{"formula": "LaHoO2Te", "sg": "I4mm, no. 107", "xc": "r2SCAN", "remark": "4f moments left out", "net spin moment [μ_B/atom]": 0.00}
{"formula": "NaInTe2", "sg": "I-42d", "xc": "r2SCAN+rVV10", "shear modulus G [GPa]": 5.1, "Young's modulus (Y) [GPa]": 14.2}
{"formula": "Li2HCl3", "sg": "R-3m, no. 166", "xc": "HSE06", "calculated direct gap E_g^dir [eV]": 7.15}
{"formula": "ZrFe2Si2", "sg": "I4/mmm", "xc": "r2SCAN", "largest atom-resolved magnetic moment [μB]": 2.56, "μ_0M [T]": 0.00, "Fermi-level spin polarization magnitude [%]": 0.0, "energy gain of the FM state over the most stable alternative spin configuration [meV per magnetic atom]": -14}
{"formula": "strontium hafnium selenide (SrHfSe3)", "sg": "Cmcm, no. 63", "xc": "r2SCAN+rVV10", "formation energy per atom [eV per atom]": -1.87}
{"formula": "NbI4Br", "sg": "Pmmn, no. 59", "xc": "r2SCAN+rVV10", "ρ_calc [g/cc]": 4.28, "signed distance to the hull of all other phases (positive above) [meV per atom]": 77, "cohesive energy [eV per atom]": 2.89}
{"formula": "Cs2CdZrSe4", "sg": "Fddd", "xc": "r2SCAN", "ρ_calc [g/cc]": 4.24, "cohesive energy [eV per atom]": 3.67}
{"formula": "TlAcTe2", "sg": "P4/mmm", "xc": "r2SCAN+rVV10", "formation energy per atom [eV per atom]": -1.21}